Relaxed structures from a DFT study of the aqueous cleavage of the Si-H bond of Si(OH)3-H by acid hydrolysis with H3O⁺; 3 further explicit waters

They can include metastable forms and fragments. Learned potentials proposed many of the starting structures.

The reactants' complex (13 H, 7 O and 1 Si atoms, charge +1, singlet), relaxed in B3LYP-D4 in a continuum of water:
21
pbc="F F F"
O -2.202 0.057 0.284
Si -1.591 -1.415 -0.014
O -0.445 -1.886 1.082
O -0.805 -1.369 -1.465
H -2.712 -2.366 -0.041
O 0.521 0.884 -2.332
O -0.689 2.131 1.237
O 2.085 -0.794 1.029
O 1.498 1.44 -0.048
H -1.649 0.806 0.618
H -0.713 -2.075 1.996
H -0.385 -2.177 -1.801
H 0.038 0.046 -2.137
H -0.617 2.132 2.206
H 1.18 0.659 -3.007
H -1.038 3.008 1.003
H 1.776 0.535 0.372
H 1.224 -1.274 1.055
H 2.675 -1.341 0.488
H 1.15 1.236 -1.001
H 0.7 1.764 0.477

The products' complex (13 H, 7 O and 1 Si atoms, charge +1, singlet), relaxed in B3LYP-D4 in a continuum of water:
21
pbc="F F F"
O 1.07 -0.861 0.177
Si 0.8 0.276 1.343
O 2.015 0.428 2.414
O 0.693 1.698 0.525
H 3.432 -0.436 -1.582
O -0.764 1.578 -1.887
O -0.562 -0.151 2.11
O -1.029 -0.902 -1.502
O -2.685 -0.971 0.505
H 1.905 -0.836 -0.323
H 2.159 -0.257 3.084
H 0.582 2.525 1.021
H -0.969 0.111 -1.764
H -0.203 1.783 -1.104
H -0.233 1.817 -2.663
H -1.353 -0.433 1.592
H 3.616 -1.14 -1.353
H -1.776 -0.979 -0.818
H -0.193 -1.062 -0.974
H -3.069 -1.833 0.737
H -3.437 -0.355 0.464

An intermediate (13 H, 7 O and 1 Si atoms, charge +1, singlet), relaxed in B3LYP-D4 in a continuum of water:
21
pbc="F F F"
O 0.212 -1.092 -0.546
Si -0.339 0.435 -1.354
O 1.115 0.596 -2.106
O -0.67 1.32 -0.017
H -1.443 -0.232 -2.047
O 2.226 -0.873 1.123
O -0.941 2.158 -2.361
O -0.104 0.099 2.371
O -1.391 -2.052 1.214
H -0.479 -1.546 0.063
H 1.273 1.416 -2.597
H -0.49 0.926 0.872
H 2.674 -1.699 1.37
H 2.936 -0.257 0.878
H 1.057 -1.038 0.007
H -1.61 2.686 -1.892
H -1.27 2.048 -3.271
H -0.081 0.58 3.213
H 0.814 -0.198 2.195
H -1.153 -1.343 1.854
H -2.337 -1.935 1.032

An intermediate (13 H, 7 O and 1 Si atoms, charge +1, singlet), relaxed in B3LYP-D4 in a continuum of water:
21
pbc="F F F"
O -0.139 -2.099 1.103
Si 0.497 -0.191 0.757
O -0.5 0.157 2.034
O -0.222 -0.259 -0.754
H 1.813 -0.827 0.913
O 0.903 -3.946 -0.474
O -1.677 1.856 -1.7
O 1.096 1.44 0.579
O -0.36 3.319 -0.139
H 0.247 -2.812 0.509
H -0.489 1.082 2.321
H -0.662 -1.089 -0.991
H 1.657 -4.399 -0.064
H 1.265 -3.548 -1.282
H -1.094 -2.265 1.175
H -1.179 1.031 -1.467
H -1.498 2.019 -2.639
H 1.946 1.525 0.118
H -0.978 2.819 -0.821
H 0.286 2.55 0.225
H -0.91 3.638 0.598
